crystal & case & method & remark & A_iso(¹⁷O) [MHz] & principal value of A(¹⁷O) with the smallest magnitude [MHz] & ¹⁷O hyperfine principal value (intermediate in magnitude) [MHz] & principal ¹⁷O HFCC (largest in magnitude) [MHz] \\
\hline
a-InGaZnO₄ (low density, 5.24 g/cc) & O atom (neighbours Ga at 1.82 Å (which has 4 O), Ga at 1.87 Å (3 O), In at 2.24 Å (6 O); 3.09 Å from the defect) at an O vacancy (charge +1; the missing O was bonded to 2 Ga and 1 Zn; nearest metals Zn at 1.8 Å, Ga at 1.8 Å, Ga at 2.8 Å, Ga at 3.7 Å and In at 3.9 Å) & HSE06 on r2SCAN geometries & not checked against measurements; a learned potential made the glass; this form is never the stable one in HSE06 & -48.5 & -36.9 & -37.7 & -71.0 \\